Simulation summary

Ag3Cu4 (I4/mmm), -3% biaxial strain in the (001) plane, other dimensions held by DFT (r2SCAN) => density of states N(E) averaged over approximately E_F ± 0.2 eV 0.276 states/eV per atom, E_strain 22.74 meV per atom, direction-averaged in-plane stress σ_ip (positive for tension) -9.029 GPa
PtPd2Al (Fmmm), +2% uniaxial strain along [100] by hybrid DFT (HSE06) => density of states N(E) averaged over approximately E_F ± 0.2 eV 0.333 states/eV per atom
CoCuO4 (Cmmm), on the lattice of IrCuO4 by hybrid DFT (HSE06) => density of states N(E) averaged over approximately E_F ± 0.2 eV 0.172 states/eV per atom, spin polarization near E_F -100 %, maximum local spin moment 0.968 μ_B
Nb2CoIr (Pmn21), -4.5% biaxial strain in the (010) plane by DFT (LDA) => density of states N(E) averaged over approximately E_F ± 0.2 eV 0.717 states/eV per atom
Sc2Rh4ZnIn (R-3m) by rev-vdW-DF2 => density of states N(E) averaged over approximately E_F ± 0.2 eV 0.343 states/eV per atom
TiMoReSe6 (Cm), on the lattice of TiMoReS6 by rev-vdW-DF2 => density of states N(E) averaged over approximately E_F ± 0.2 eV 0.313 states/eV per atom
Zr3ReAl3Si2 (P-62m) by DFT (PBEsol) => density of states N(E) averaged over approximately E_F ± 0.2 eV 0.553 states/eV per atom, isotropic shear modulus μ (Hill approximation) 83.98 GPa, VRH-averaged elastic modulus E 210.4 GPa, elastic modulus C11 234.2 GPa, elastic modulus C12 78.72 GPa, elastic modulus C13 101.0 GPa
WCo2Ni (P4/mmm) by DFT (PBEsol) (remark: doubtful: the average over energy may be far from the value at the Fermi level itself, and can even change the other way) => density of states N(E) averaged over approximately E_F ± 0.2 eV 0.517 states/eV per atom
RuC (Immm) by DFT (r2SCAN) => density of states N(E) averaged over approximately E_F ± 0.2 eV 0.431 states/eV per atom, avg. Fermi velocity v_F 4.877 10⁵ m/s
Y2Mn2CSi2 (C2/m), no spin by DFT (PBEsol) => density of states N(E) averaged over approximately E_F ± 0.2 eV 0.763 states/eV per atom, E − E_FM (FM-initialized reference) 2.92 meV per Mn atom
TaCrPt6 (P-6m2) by DFT (LDA) => density of states N(E) averaged over approximately E_F ± 0.2 eV 0.883 states/eV per atom, spin polarization near E_F 45.15 %, maximum local spin moment 2.649 μ_B
Gd2C (R-3m), -3% uniaxial strain along [0001], other dimensions held by PBEsol+U => density of states N(E) averaged over approximately E_F ± 0.2 eV 0.559 states/eV per atom, avg. Fermi velocity v_F 3.229 10⁵ m/s, spin polarization near E_F -12.14 %, maximum local spin moment 7.071 μ_B
PdNi2InSb (P3m1), +3% biaxial strain in the (0001) plane by WC => density of states N(E) averaged over approximately E_F ± 0.2 eV 0.564 states/eV per atom
Mg6BiSbN (F-43m), +3% biaxial strain in the (001) plane, other dimensions held by DFT (PBEsol) => density of states N(E) averaged over approximately E_F ± 0.2 eV 0.365 states/eV per atom, E_strain 11.31 meV per atom, direction-averaged in-plane stress σ_ip (positive for tension) 2.924 GPa
PtAgF6 (R-3), +1% uniaxial strain along [1-100] by DFT (LDA) => density of states N(E) averaged over approximately E_F ± 0.2 eV 0.957 states/eV per atom
Ru2RhAl3 (P4/mmm) by DFT (LDA) => density of states N(E) averaged over approximately E_F ± 0.2 eV 0.611 states/eV per atom
3R-NbS2 (R3m) by vdW-DF-cx => density of states N(E) averaged over approximately E_F ± 0.2 eV 0.928 states/eV per atom, avg. Fermi velocity v_F 2.326 10⁵ m/s
La2AgAuIn4 (Amm2) by WC => density of states N(E) averaged over approximately E_F ± 0.2 eV 0.471 states/eV per atom
WP (I41md) by DFT (PBEsol) => density of states N(E) averaged over approximately E_F ± 0.2 eV 0.530 states/eV per atom, avg. Fermi velocity v_F 4.826 10⁵ m/s, isotropic shear modulus μ (Hill approximation) 124.6 GPa, VRH-averaged elastic modulus E 322.7 GPa, energy difference ΔE with respect to the Pnma phase 13.71 meV per atom, polycrystalline Poisson's ratio ν (Hill average) 0.294
AuCu2Al (P4/mmm) by DFT (r2SCAN) => density of states N(E) averaged over approximately E_F ± 0.2 eV 0.285 states/eV per atom, avg. Fermi velocity v_F 11.42 10⁵ m/s
Li4NiN2 (Immm) by optB86b-vdW (remark: not the ground state) => density of states N(E) averaged over approximately E_F ± 0.2 eV 0.189 states/eV per atom, spin polarization near E_F 2.13 %, maximum local spin moment 0.991 μ_B
KS (P63/mmc), started as NiAs type by optB88-vdW => density of states N(E) averaged over approximately E_F ± 0.2 eV 1.192 states/eV per atom, avg. Fermi velocity v_F 2.648 10⁵ m/s, energy difference ΔE with respect to the P-62m phase 487.4 meV per atom
NiPd5C2 (C2) by BLYP => density of states N(E) averaged over approximately E_F ± 0.2 eV 0.450 states/eV per atom
Ca5Au4Mg (P4/mmm), +2.4% uniaxial strain along [001], other dimensions held by SOGGA => density of states N(E) averaged over approximately E_F ± 0.2 eV 0.679 states/eV per atom, E_strain 2.187 meV per atom, uniaxial stress (+ tensile, − compressive) 1.212 GPa